Simulation summary

* tetragonal Ru<sub>5</sub>CoNi<sub>2</sub> in I4/mmm, #139, at p = 4 GPa: optB88-vdW total magnetic moment per atom 0.21 μ_B/atom
* Ta2Ir5RuSi4 in I4/mmm: DFT (r2SCAN) unit cell dimension a 4.045 angstrom, lattice parameter c 20.19 angstrom, calculated density 15.44 g/cc, average nearest-neighbor distance 2.544 angstrom
* orthorhombic Pb<sub>5</sub>STe<sub>2</sub>Se<sub>2</sub> in Imm2, #44: hybrid DFT (HSE06) calculated smallest valence-to-conduction band gap at the same k-point 0.775 eV
* tetragonal MgTi<sub>4</sub>Co<sub>5</sub> in P4/mmm, #123: DFT (r2SCAN) (remark: doubtful) density of states within about 0.2 eV of the Fermi energy 0.447 states/eV per atom, highest spin moment of any atom 1.369 Bohr magnetons